Computed values

| compound | symmetry | method | result |
|---|---|---|---|
| Ag₃In₁₃Ni₆Zn₂ | P3m1 | r2SCAN meta-GGA | magnetization M 0.00 Bohr magnetons per atom |
| Au₂N₄Zr₅ | R3̄m | r2SCAN meta-GGA | compression modulus 197 GPa |